Calculated properties

Task: estimate the PBE result for ordered K0.5Rb1.5Pd3Te4 (space group C2).
Answer: hole mass (harmonic mean over directions) 0.738 m_e and energy of mixing from Rb2Pd3Te4 and K2Pd3Te4 in the Fddd structure 0.612 meV/atom